Simulation summary

## a-InZnO (In:Zn = 1:2), In atom (bonded to 6 O; 3.81 Å from the defect) at interstitial H (charge -1; as H on metal; nearest metals Zn at 1.7 Å, Zn at 2.0 Å, In at 2.0 Å, In at 2.8 Å and Zn at 3.3 Å)
r²SCAN results
remark: such values missed their lab check, which had only other elements; a learned potential made the glass; it may ionize in a larger cell; usually not the lowest form at this charge
quadrupole coupling constant C_Q of ¹¹⁵In: -123 MHz
EFG asymmetry parameter η: 0.86

## amorphous In-Zn oxide (In:Zn = 5:1), In atom (bonded to 5 O; to 6 O without the defect; 2.63 Å from the defect) at an O vacancy (charge +2; the missing O was bonded to 4 In; nearest metals In at 2.1 Å, In at 2.4 Å, In at 2.6 Å, In at 3.1 Å and In at 3.1 Å)
LAK on r2SCAN geometries results
remark: such values missed their lab check, which had only other elements; a learned potential made the glass
quadrupole coupling constant C_Q of ¹¹⁵In: 169 MHz

## a-InGaO (In:Ga = 3:1), In atom (bonded to 5 O; 2.66 Å from the defect) at an O vacancy holding two H (charge +2; as one H on metal and a hydroxyl; the missing O was bonded to 3 In and 1 Ga; nearest metals In at 2.1 Å, Ga at 2.2 Å, In at 2.2 Å, In at 2.5 Å and In at 3.4 Å)
HSE06 on r2SCAN geometries results
remark: such values missed their lab check, which had only other elements; a learned potential made the glass
quadrupole coupling constant C_Q of ¹¹⁵In: 300 MHz

## amorphous In-Zn oxide (In:Zn = 2:1), In atom (bonded to 6 O at 2.07 to 2.30 Å), defect-free, quenched sample 6
r²SCAN results
remark: such values missed their lab check, which had only other elements; a learned potential made the glass; the sign means little, as η is near 1
quadrupole coupling constant C_Q of ¹¹⁵In: 143 MHz
EFG asymmetry parameter η: 0.95

## a-InGaO (In:Ga = 2:1), In atom (bonded to 6 O; 3.76 Å from the defect) at an O vacancy (charge +2; the missing O was bonded to 1 In and 2 Ga; nearest metals Ga at 2.1 Å, In at 2.2 Å, Ga at 2.6 Å, Ga at 2.8 Å and In at 3.6 Å)
HSE06 on r2SCAN geometries results
remark: such values missed their lab check, which had only other elements; a learned potential made the glass; includes a lasting rearrangement of the glass
quadrupole coupling constant C_Q of ¹¹⁵In: -206 MHz

## amorphous indium gallium zinc oxide with an atomic ratio of In:Ga:Zn = 4:1:1, In atom (bonded to 6 O; 3.83 Å from the defect) at an O vacancy holding one H (charge -1; as H on metal; the missing O was bonded to 2 In, 1 Ga and 1 Zn; nearest metals Zn at 2.0 Å, In at 2.2 Å, In at 2.3 Å, Ga at 2.5 Å and Ga at 3.3 Å)
r²SCAN results
remark: such values missed their lab check, which had only other elements; a learned potential made the glass; it may ionize in a larger cell; metals trap two of the electrons, and in HSE06 such forms are almost never as stable as charge +1
quadrupole coupling constant C_Q of ¹¹⁵In: 170 MHz
EFG asymmetry parameter η: 0.76

## amorphous In2O3, In atom (neighbours O at 2.13, 2.17, 2.19, 2.22 and 2.33 Å; H at 1.91 Å; nearest metal In at 3.25 Å; 1.91 Å from the defect) at an O vacancy holding one H (charge +1; as H on metal; the missing O was bonded to 4 In; nearest metals In at 2.1 Å, In at 2.1 Å, In at 2.4 Å, In at 2.5 Å and In at 3.5 Å)
HSE06 on r2SCAN geometries results
remark: such values missed their lab check, which had only other elements; a learned potential made the glass
quadrupole coupling constant C_Q of ¹¹⁵In: -160 MHz
EFG asymmetry parameter η: 0.79

## amorphous indium gallium zinc oxide with an atomic ratio of In:Ga:Zn = 10:1:1, In atom (bonded to 5 O; 2.67 Å from the defect) at interstitial H (charge -1; as a hydroxyl; nearest metals In at 2.3 Å, Zn at 2.4 Å, In at 2.5 Å, In at 2.7 Å and In at 2.9 Å)
HSE06 on r2SCAN geometries results
remark: such values missed their lab check, which had only other elements; a learned potential made the glass; it may ionize in a larger cell; metals trap two of the electrons, and in HSE06 such forms are almost never as stable as charge +1; includes a lasting rearrangement of the glass
quadrupole coupling constant C_Q of ¹¹⁵In: 159 MHz

## amorphous In-Ga-Zn oxide (In:Ga:Zn = 2:3:1), In atom (bonded to 6 O at 2.10 to 2.47 Å), defect-free, quenched sample 3
r²SCAN results
remark: such values missed their lab check, which had only other elements; a learned potential made the glass; the sign means little, as η is near 1
quadrupole coupling constant C_Q of ¹¹⁵In: -287 MHz
EFG asymmetry parameter η: 0.98

## a-InGaO (In:Ga = 1:1), In atom (bonded to 4 O; 2.45 Å from the defect) at interstitial H (charge +1; as a hydroxyl; nearest metals In at 2.4 Å, Ga at 2.4 Å, Ga at 2.5 Å, In at 2.6 Å and In at 3.8 Å)
HSE06 on r2SCAN geometries results
remark: such values missed their lab check, which had only other elements; a learned potential made the glass
quadrupole coupling constant C_Q of ¹¹⁵In: -239 MHz

## amorphous indium gallium zinc oxide with an atomic ratio of In:Ga:Zn = 3:2:1, In atom (bonded to 6 O at 2.06 to 2.51 Å), defect-free, quenched sample 6
HSE06 on r2SCAN geometries results
remark: such values missed their lab check, which had only other elements; a learned potential made the glass
quadrupole coupling constant C_Q of ¹¹⁵In: -174 MHz